| Formula | Symmetry | System | Method | HSE06+SOC band gap of the bands used [eV] |
|---|---|---|---|---|
| wurtzite-derived Mg₂N₃Sb | - | - | r²SCAN's bands fitted to HSE06's (with spin-orbit coupling) | 2.77 |
| defect chalcopyrite zinc indium telluride | - | - | r²SCAN's bands fitted to HSE06's (with spin-orbit coupling) | 1.41 |
| orthorhombic ordered Mg₀.₅Zn₀.₅Se | Pmn2₁, #31 | - | r²SCAN's bands fitted to HSE06's (with spin-orbit coupling) | 2.78 |
| rhombohedral Bi₂GeTe₄ | R3̄m, #166 | - | r²SCAN's bands fitted to HSE06's (with spin-orbit coupling) | 0.07 |
| rhombohedral GeO₃Ti | R3̄, #148 | - | r²SCAN's bands fitted to HSE06's (with spin-orbit coupling) | 1.84 |
| rhombohedral Na₄P₂Zn | R3̄m, #166 | - | r²SCAN's bands fitted to HSE06's (with spin-orbit coupling) | 1.60 |
| hexagonal AgO₂Sc | P6₃/mmc, #194 | temperature: 300, bands: hse06, carriers: holes, doping: 19 | r²SCAN's bands fitted to HSE06's (with spin-orbit coupling) | 3.53 |
| tetragonal ordered Mg₀.₇₅Zn₀.₂₅Te | I4̄2m, #121 | temperature: 900, bands: hse06, carriers: holes, doping: 19 | r²SCAN's bands fitted to HSE06's (with spin-orbit coupling) | 2.64 |
| tetragonal AsCdLaO | P4/nmm, #129 | - | r²SCAN's bands fitted to HSE06's (with spin-orbit coupling) | 1.75 |
| LaHBr2 | P63/mmc | - | r²SCAN's bands fitted to HSE06's (with spin-orbit coupling) | 4.83 |
| monoclinic Bi₃BrSe₄ | C2/m, #12 | - | r²SCAN's bands fitted to HSE06's (with spin-orbit coupling) | 1.00 |
| hexagonal diyttrium dioxide sulfide | P3̄m1, #164 | - | r²SCAN's bands fitted to HSE06's (with spin-orbit coupling) | 4.12 |
| triclinic ordered Ba₀.₇₅Sr₀.₂₅MoO₄ | P1, #1 | - | r²SCAN's bands fitted to HSE06's (with spin-orbit coupling) | 5.47 |
| orthorhombic CsCuLa₂Se₄ | Cmcm, #63 | - | r²SCAN's bands fitted to HSE06's (with spin-orbit coupling) | 1.81 |
| In4Se3S | P63mc | - | r²SCAN's bands fitted to HSE06's (with spin-orbit coupling) | 1.25 |
| tetragonal ordered CdTe₀.₂S₀.₈ | I4̄, #82 | temperature: 600, bands: hse06, carriers: electrons, doping: 19 | r²SCAN's bands fitted to HSE06's (with spin-orbit coupling) | 1.75 |
| monoclinic ordered Mg₀.₂₅Zn₀.₇₅O | Cm, #8 | - | r²SCAN's bands fitted to HSE06's (with spin-orbit coupling) | 3.10 |
| SrZn2N2 | P-3m1 | - | r²SCAN's bands fitted to HSE06's (with spin-orbit coupling) | 1.65 |
| AgCd2AlSe2S2 | Cm | - | r²SCAN's bands fitted to HSE06's (with spin-orbit coupling) | 1.54 |
| monoclinic trisodium antimonate | P2/c, #13 | - | r²SCAN's bands fitted to HSE06's (with spin-orbit coupling) | 4.16 |
| spinel zinc indate | Fd3̄m, #227 | - | r²SCAN's bands fitted to HSE06's (with spin-orbit coupling) | 2.95 |
| Zn2Si2SbAs3 | C2 | - | r²SCAN's bands fitted to HSE06's (with spin-orbit coupling) | 1.30 |
| Zn3Al2Se6 | R3 | - | r²SCAN's bands fitted to HSE06's (with spin-orbit coupling) | 2.71 |
| tetragonal AlNaSe₂ | I4/mcm, #140 | - | r²SCAN's bands fitted to HSE06's (with spin-orbit coupling) | 3.21 |
| natisite-type GeNa₂O₅Ti | - | - | r²SCAN's bands fitted to HSE06's (with spin-orbit coupling) | 5.33 |
| tetragonal Bi₂OSe₂ | P4/nmm, #129 | - | r²SCAN's bands fitted to HSE06's (with spin-orbit coupling) | 0.36 |
| tetragonal ordered BeSn₀.₅Si₀.₅As₂ | I4̄, #82 | - | r²SCAN's bands fitted to HSE06's (with spin-orbit coupling) | 1.20 |
| monoclinic AgGaSe₃Zn | Cm, #8 | - | r²SCAN's bands fitted to HSE06's (with spin-orbit coupling) | 1.10 |
| triclinic bismuth(III) azide | P1̄, #2 | - | r²SCAN's bands fitted to HSE06's (with spin-orbit coupling) | 2.64 |
| 2H-stannic sulfide | P3̄m1, #164 | - | r²SCAN's bands fitted to HSE06's (with spin-orbit coupling) | 2.19 |
| chalcopyrite MgSnAs2 | I-42d | temperature: 900, bands: hse06, carriers: electrons, doping: 19 | r²SCAN's bands fitted to HSE06's (with spin-orbit coupling) | 1.20 |
| rhombohedral Ca₃SnTe₄ | R3̄m, #166 | temperature: 600, bands: hse06, carriers: holes, doping: 19 | r²SCAN's bands fitted to HSE06's (with spin-orbit coupling) | 1.70 |